Task: estimate the r2SCAN+rVV10 result for MoF6/Cu(111), clean surface (1.14 intact molecules per nm²).
Answer: shortest bond from adsorbate F to surface Cu 2.05 Å and largest change in molybdenum-fluorine bond length on adsorption 0.154 Å